Calculated properties

When CaMgSi2Ge [Pm] is calculated with r²SCAN, the highest zone-center phonon frequency of the computed cell is 399.2 1/cm and the energy of mixing ΔE<sub>mix</sub> (reference states: CaMgSi<sub>3</sub> and CaMgGe<sub>3</sub>, both in space group Pmn21) is 11.85 meV per atom.
We ran HSE06 on Cd<sub>3</sub>ZnTe<sub>2</sub>S<sub>2</sub> [Pmm2] and found that its highest zone-center phonon frequency of the computed cell is 274.5 1/cm and its energy of mixing ΔE<sub>mix</sub> (reference states: Cd<sub>3</sub>ZnS<sub>4</sub> and Cd<sub>3</sub>ZnTe<sub>4</sub>, both in space group Pmm2) is 42.39 meV per atom.